| Compound | Space group | Case | Method | Ionization energy [eV] |
|---|---|---|---|---|
| Li2ClF | #123 | (110) face, 21.2 Å slab | DFT (PBEsol) | 7.4 |
| Tl2O | R-3m | sheet, 2 layers | rVV10 | 4.9 |